Computed values

- NiTiSc [Pnma], (001)-oriented surface, 11.0 Å film: vdW-DF2 N(E) within ~0.2 eV of EF 1.233 states/eV per atom
- Sc4Pd2Ag [R-3m]: MGGAC N(E) within ~0.2 eV of EF 0.762 states/eV per atom
- AuAg2S2 [I4/mmm], (101) surface, 10.8 Å film: r2SCAN+SOC N(E) within ~0.2 eV of EF 0.286 states/eV per atom
- Al4RhRu3 [P4/mmm], (110)-oriented surface, 10.5 Å film: PBEsol N(E) within ~0.2 eV of EF 0.798 states/eV per atom